[PBEsol+D3(BJ)] AlGaSb2 in P-4m2: volume = 27.9 Å³/atom